formula  symmetry  case  method  remark  result
adsorbed CH3CHCH2 on Si-terminated TaSi2(10-12)  -  -  optB88-vdW//rev-vdW-DF2  the same calculation in rev-vdW-DF2 missed its lab check  chemisorption or physisorption energy (negative if bound) -0.99 eV; ΔE_form (ref. CH4(g) and H2(g)) 1.81 eV
w-AlN  -  V_Al-H_i complex, charge -1, spin 1/2, about Cs symmetry, nucleus: H with 1 N at 1.03 Å, part of the defect, 2.65 Å from the atom with the most spin  HSE06 hybrid DFT  -  ¹H HFC Axx (principal value of smallest magnitude) -2.89 MHz; median-magnitude eigenvalue of A(¹H) -3.33 MHz; ¹H HFC Azz (principal value of largest magnitude) 8.54 MHz
CaSi  Cmcm  jump of one host Ca atom into a neighboring Ca vacancy, 3.83 Å jump with fractional vector -0.5, -0.22, -0.5  LAK + a wind-force scattering model  the same calculation in r2SCAN missed its lab check; the calculated sign isn't robust  electron-wind coefficient K = Z*_wind ρ for current along the jump (negative for a push along the electron flow) 45 uOhm cm
reaction Al(dmap)I* → Al(dmap)* + I* on Al/Ni-terminated NiAl(110)  -  dmap: 1-dimethylamino-2-propoxide  harmonic transition-state theory on RPBE//rev-vdW-DF2  -  log₁₀ of the forward rate constant kf (s⁻¹) at 200 °C 8.1; log₁₀ of the forward rate constant kf (s⁻¹) at 300 °C 8.9; log₁₀ of the forward rate constant kf (s⁻¹) at 400 °C 9.5; log10 of the reverse rate constant in s⁻¹ at 300 °C, per site at unit coverages 8.4
the aqueous cleavage of the Si-Cl bond of SiCl3-Cl by OH⁻  -  3 further explicit waters, etchant at 1 mol/L, associative path  PBE0-D3(BJ)/SMD//B3LYP-D4  this method missed its lab check  Gibbs energy change ΔG for forming the prereaction complex from the separated reactants at 25 °C 33.9 kJ mol⁻¹; ΔG_TS1 referenced to the separate reactants (Si–O bond making and H transfer, T = 25 °C) 55.8 kJ mol⁻¹; ΔG(separated reactants → intermediate adduct) at 25 °C -86.2 kJ mol⁻¹; ΔG of TS2 vs. separated reactants (Si–Cl cleavage, 25 °C) -82.4 kJ mol⁻¹; Gibbs free energy change from the separated reactants to the product complex at 25 °C -122.3 kJ mol⁻¹
attack by water, facilitated by aqueous H2PO4⁻, that cleaves the Si–N linkage of a Si(NHSiH3)2(OH)-NHSiH3 cluster representing silicon nitride  -  3 additional explicit water molecules, 1 M etchant, associative mechanism  r²SCAN-D4/SMD//B3LYP-D4  this method missed its lab check; in ωB97M-V/SMD it lies below a neighboring minimum, so is no barrier from that side  Gibbs free energy change from the isolated reactants to transition state 3 (silicon–nitrogen bond scission) at 25 °C 34.4 kJ mol⁻¹
borosilicate glass with four B to 15 Si (modelled as Si30B8O72)  -  reaction B-O + NH3 → B-NH2 + H-O of one molecule with one B-O bond, lowest found in a search over such bonds  r²SCAN on r²SCAN+rVV10 geometries  barely checked against measurements; the glass is a bond-switching model; probably about 0.2 eV too low, to judge by coupled cluster on molecules  ETS (vs. free gas + empty glass) 0.52 eV
freestanding HfO2 membrane with (101) faces and 5 cation layers, derived from the tetragonal P42/nmc polymorph  -  Miller indices refer to a 3.6 × 3.6 × 5.2 Å cell, 1 O per 45 Å² cell on each surface replaced by 2 Cl each  r²SCAN+rVV10  not checked against measurements  d_1,2 (cation layers numbered from the surface, mean of both surfaces) 2.939 Å; d_2,3 (cation layers numbered from the surface, mean of both surfaces) 2.936 Å
4H-SiC  -  C_i defect, 4H polytype, charge +1, spin 1/2, about C1 symmetry, nucleus: C with 1 C at 1.31 Å and 2 Si at 1.82 to 1.83 Å, part of the defect and with the most spin  HSE06 hybrid DFT  -  smallest-magnitude principal value of the ¹³C hyperfine tensor -12.8 MHz; A(¹³C) principal value (second largest in magnitude) -17.7 MHz; largest-magnitude principal value of the ¹³C hyperfine tensor 123 MHz; core spin-polarisation contribution to the ¹³C Fermi contact term -50.8 MHz
amorphous Ga-Zn mixed oxide with a molar Ga-to-Zn ratio of 1:1  -  O atom (bonded to 1 Ga and 2 Zn; to 2 Ga and 1 Zn without the defect; 1.51 Å from the defect) at interstitial H (charge -1; as a hydroxyl; nearest metals Ga at 2.2 Å, Ga at 2.4 Å, Zn at 2.4 Å, Zn at 2.6 Å and Zn at 2.7 Å)  HSE06 on r²SCAN geometries  such values missed their lab check; a learned potential made the glass; metals trap two of the electrons, and in HSE06 such forms are almost never as stable as charge +1; includes a lasting rearrangement of the glass  ¹⁷O C_Q -3.06 MHz
isolated Ni atom on unsupported graphene with a carbon divacancy  -  relaxed adsorbed position, 70 atoms per periodic cell of the sheet  r²SCAN+rVV10  -  work function on the adatom side of the sheet 4.66 eV
Ni(iPr-dad) adsorbed on Ni-terminated δ-Ni2Si(100) (axes b < a < c)  -  iPr-dad: 1,4-diisopropyl-1,4-diazabutadiene  rev-vdW-DF2  -  net charge of the adsorbed species by Bader analysis -0.33 e; ΔWF on adsorption, 1.57 nm² per adsorbate -0.91 eV; wavenumber of the stiffest harmonic adsorbate mode 3044 cm^-1
clean ruthenium (0001) surface  -  reaction Ru(EtCp)(dmpd) → C14H19Ru* + H* (by C-H scission; Ru(EtCp)(dmpd) = (2,4-dimethylpentadienyl)(ethylcyclopentadienyl)ruthenium) at a full inhibitor layer of butylphosphonic acid (bound by BuPO3H2 → PC4H10O3* + ½ H2; 5.7 per nm²), less one molecule per cell,, 1.57 nm² surface unit cell  rev-vdW-DF2//r²SCAN+rVV10  not checked against measurements; a higher saddle may lie on the way; an unconfirmed saddle; the reference layer relaxed to a lower form  transition-state energy relative to the separated reactants 2.86 eV; activation barrier from the adsorbed state 3.37 eV; ETS(inhibited) − ETS(uninhibited), each at its best site 4.03 eV
amorphous In-Zn mixed oxide with a molar In-to-Zn ratio of 1:1  -  In atom (bonded to 6 O at 2.12 to 2.30 Å), defect-free, melt-quenched sample 4  HSE06 on r²SCAN geometries  such values missed their lab check, which had only other elements; a learned potential made the glass  quadrupole coupling constant C_Q of ¹¹⁵In -146 MHz
parallel bilayer of BN midway between Ab Bc and Ab Ca stacking  -  with +4% biaxial strain applied, stacking notation starts at the bottom, capitals mark anions  HSE06-D3(BJ) on r²SCAN+rVV10 geometries  not checked against measurements; sensitive to the layer spacing, which this method didn't relax  energy relative to Ab Bc stacking 4.16 meV per unit cell
reduced-density amorphous InGaZnO4 (ρ = 5.24 g cm⁻³)  -  O atom (bonded to 3 In; 2.70 Å from the defect) at an O vacancy holding one H (charge +1; as H on metal; the missing O was bonded to 2 In and 1 Ga; nearest metals In at 2.0 Å, Ga at 2.0 Å, In at 2.1 Å, Ga at 3.0 Å and In at 3.5 Å)  r2SCAN meta-GGA  not checked against measurements; a learned potential made the glass; without the cell's charged background, about 0.2 eV higher per unit of positive charge; with the core hole its sign may differ  initial-state chemical shift of the O 1s binding energy from its mean in the defect-free film 0.18 eV; O 1s BE shift (initial state only, same atom, defective minus pristine) 0.05 eV
wurtzite-structure GaN with 8.33% of its cation sites occupied by In  -  relaxed lattice parameters and positions (zero stress), one Ga44In4N48 SQS, no configurational averaging  r2SCAN meta-GGA  not checked against measurements  a-axis length 3.214 Å; c lattice parameter 5.229 Å
gas-phase dissociative ionization e⁻ + tBuCHO → CH3C(CH2)(CH3)CHO + H⁺ + 2 e⁻  -  parent molecule: 2,2-dimethylpropanal  r²SCAN-D4//ωB97X-D3(BJ)  -  thermochemical threshold Eth(0 K) 17.66 eV
HfO2 on Si(001) with an interfacial SiO2 layer  -  O atom (bonded to 2 Si at 1.64 to 1.66 Å with an angle of 140°; 5.8 Å from the defect's centre; 1.0 Å into the amorphous SiO2 from the Si/SiO2 interface at the channel's upper face) at interstitial H (charge +1; 0.9 Å into the Si from the Si/SiO2 interface at the channel's upper face) in a stack  PBEsol ΔSCF on HSE06 geometries  atoms' shifts narrowly missed their lab check; one small model of the interface  O 1s core-level shift relative to the mean binding energy inside the defect-free amorphous SiO2 on the channel's upper face -0.52 eV; initial-state part of the O 1s shift (relative to the mean line inside the amorphous SiO2 on the channel's upper face without the defect) 0.31 eV; final-state (screening) part of the O 1s shift (relative to the mean line inside the amorphous SiO2 on the channel's upper face without the defect) -0.83 eV
decomposition of adsorbed W(CH3)5 to adsorbed W(CH3)4 and adsorbed CH3 on the W(110) surface  -  -  harmonic transition-state theory on rev-vdW-DF2  this method missed its lab check on barriers; no saddle, as the path falls straight to the products  log₁₀ of the forward rate constant kf (s⁻¹) at 200 °C 12.4; log₁₀ of the forward rate constant kf (s⁻¹) at 300 °C 12.5; log₁₀ of the forward rate constant kf (s⁻¹) at 400 °C 12.6; log10 of the reverse rate constant in s⁻¹ at 300 °C, per site at unit coverages 5.3
the aqueous cleavage of the B-O bond of BF2-OSi(OH)3 (a cluster model of borosilicate glass) by water  -  3 further explicit waters, in pure water, associative path  LC-ωPBE-D3(BJ)/SMD//B3LYP-D4  this method missed its lab check; no saddle was found, so a constrained structure stands in for it; in ωB97M-V/SMD it lies below a neighboring minimum, so is no barrier from that side  Gibbs energy of activation Δ‡G for TS1 measured from the isolated reactants (formation of the B-O bond, 25 °C) 10.1 kJ mol⁻¹
amorphous ZrO2 between (111)-oriented platinum electrodes  -  interface #2  HSE06 hybrid DFT  one small model of the interface; run without spin; this method failed its lab check  conduction band offset between the metal Fermi level and the oxide, E_CBM − EF 3.15 eV
the reaction CH3C* → CH2C* + H* on Al/Sc-terminated Al3Sc(111)  -  -  harmonic transition-state theory on rev-vdW-DF2  this method missed its lab check on barriers  log₁₀ of the forward rate constant kf (s⁻¹) at 200 °C 7.7; log₁₀ of the forward rate constant kf (s⁻¹) at 300 °C 8.7; log₁₀ of the forward rate constant kf (s⁻¹) at 400 °C 9.4; log10 of the reverse rate constant in s⁻¹ at 300 °C, per site at unit coverages 6.6
Rh(CF3C(O)CC(CF3)O)(CO)2* on Rh(111)  -  -  rev-vdW-DF2  -  longest C-C bond length in the adsorbate 1.56 Å; longest intra-adsorbate C-F bond length 1.37 Å
Cu adatom on Co(0001)  -  -  RPBE  -  nearest Co neighbor distance in the transition-state geometry of the most favorable hop 2.38 Å; height above the topmost atom of the clean surface at the saddle point of the lowest-barrier hop 1.96 Å; net atomic charge from Bader analysis at the saddle of the easiest hop 0.01 e; absolute Hirshfeld spin moment of the adatom at the saddle point of the easiest hop 0.06 μ_B
Al substituting for Si at the (112)[1-10] symmetric tilt grain boundary in C11b WSi2  -  one solute atom per 0.82 nm²  DFT (PBEsol)  not checked against measurements  impurity segregation energy at the most favourable site with respect to a substitutional lattice site in bulk WSi2 (negative = exothermic) -0.08 eV
Cu-Al compound CuAl2  I4/mcm, no. 140  0.2 atomic percent excess aluminum  r²SCAN + transition-state theory with r²SCAN vibrations  this method missed its lab check on diffusion in compounds; a lower path may exist  Ea of Al net-transport diffusivity (not tracer) at 300 °C, ⊥ c 2.01 eV; base-10 logarithm of the in-plane (basal) diffusion coefficient of Al for net transport rather than tracer motion, in cm²/s, at 100 °C -27.7; base-10 logarithm of the in-plane (basal) diffusion coefficient of Al for net transport rather than tracer motion, in cm²/s, at 300 °C -18.2; base-10 logarithm of the in-plane (basal) diffusion coefficient of Al for net transport rather than tracer motion, in cm²/s, at 400 °C -15.6; D0 of Al for net transport (not tracer), ⟂ c 0.3 cm²/s; activation volume of the non-tracer, net-transport diffusivity of Al within the ab plane 1.05 atomic volumes
the gas-phase dissociation SnMe3(OAc) → SnMe3 + OAc  -  -  PBE0-D3(BJ)//ωB97X-D3(BJ)  not checked against measurements  dissociation energy at 0 K 3.93 eV
InN  P63mc  As on In's site at the I2 stacking fault on (0001), charge 0  HSE06 on r²SCAN geometries  not checked against measurements; the reference site may not be converged; the charge may not stay on the guest  ΔE_seg (site adjacent to the fault plane, nearest position, negative = segregation favored) -0.008 eV; E_seg at the most stable site near the fault, negative for binding -0.117 eV
amorphous Si3N4 with 4.3 NH2 and 4.3 NH per nm²  -  tricarbonyl(trimethylenemethane)ruthenium adsorbed on a full inhibitor layer of trichloro(propyl)silane (bound by Si(nPr)Cl3 + H* → SiC3H7Cl2* + HCl; 2.6 per nm²), less one molecule per cell,, 1.16 nm² cell  r²SCAN+rVV10  one patch of a glass that a learned potential made; the slab has a lower form  nearest-neighbour distance from the molecule's C to inhibitor Cl 3.37 Å; precursor Ru height above the top non-hydrogen atom of the undisturbed layer 1.8 Å; sum of the Bader net atomic charges over the adsorbed molecule -0.02 e
interstitial H near the monoclinic HfO2(001)/amorphous SiO2 interface  -  3.4 Å inside a-SiO2 from interface 2, coordinated by 1 O (q = +1) or 1 Si (q = -1)  HSE06 hybrid DFT  one site in one model; a metastable level; its depth differs with its charge; this method missed its lab check  thermodynamic transition level ε(+1/0) referenced to the valence band maximum of monoclinic HfO2 5.57 eV; E_CBM(monoclinic HfO2) − ε(+1/0) 0.11 eV; Fermi level above the amorphous SiO2 VBM at which charge states +1 and 0 have equal formation energy 6.18 eV; depth of the (+1/0) defect level below the conduction band edge of amorphous SiO2 1.29 eV
amorphous In-Ga-Zn oxide (In:Ga:Zn = 2:1:2)  -  In atom (bonded to 5 O; 3.46 Å from the defect) at interstitial H (charge +1; as a hydroxyl; nearest metals Zn at 2.4 Å, Zn at 2.5 Å, In at 2.8 Å, Ga at 3.0 Å and In at 3.1 Å)  r2SCAN meta-GGA  such values missed their lab check, which had only other elements; a learned potential made the glass  quadrupole coupling constant C_Q of ¹¹⁵In 155 MHz; quadrupolar asymmetry 0.58